First-principles data

Task: estimate the harmonic transition-state theory on RPBE//rev-vdW-DF2 result for the reaction Ru(EtCp)(dmpd)* → Ru(dmpd)* + (EtCp)* on Ru(0001) precovered with 1.3 dmpd per nm² (1.59 nm² cell, dmpd: 2,4-dimethylpentadienyl) (remark: the path may rise further; a lower path may have been missed; only an estimate, as no saddle converged; may be too fast, as any rise to the separated fragments isn't counted).
Answer: log10 of the reaction probability per collision from the gas (300 °C, if the layer doesn't block it) -37.6

Task: estimate the harmonic transition-state theory on r²SCAN+rVV10//rev-vdW-DF2 result for the reaction MoO2Cl2* → MoOCl2* + O* on Mo(321) precovered with 16.2 B per nm² (1.11 nm² cell) (remark: the same calculation in rev-vdW-DF2 missed its lab check on clean surfaces' barriers; the search may have missed a lower arrangement of the layer; may be too fast, as any rise to the separated fragments isn't counted).
Answer: log10 of the reaction probability per collision from the gas (300 °C) 0.0